Calculated properties

With HSE06, we obtain for beryllium substituting for zirconium (Be_{Zr}) in ZrO2 (Pca2_1, orthorhombic) (remark: this charge state isn't settled) a distance from the Be atom to its nearest neighbour, O (charge +3) of 1.64 Å, a displacement of the Be atom from the lattice site (charge +3) of 0.88 Å, a distance from the Be atom to its nearest neighbour, O (charge +2) of 1.69 Å, a displacement of the Be atom from the lattice site (charge +2) of 0.75 Å, a distance from the Be atom to its nearest neighbour, O (charge +1) of 1.59 Å and a displacement of the Be atom from the lattice site (charge +1) of 1.01 Å.